DFT results

HSE06 predicts that the neutral point defect $\mathrm{V_{Pd}}$ (6-fold site) in tetragonal Pd$_5$Se$_8$ (space group I$\bar{4}$m2, No. 119) (26-atom cell) has a near-Fermi-level density of states (DOS, window half-width ≈ 0.4 eV) of 0.323 states/eV per atom.

MACE-MPA-0+D3(BJ) (machine-learned potential) gives a (010)-oriented monoclinic gadolinium niobate surface (space group P2/c, No. 13) (10.9 Å film) a surface energy of 1.4 J/m^2.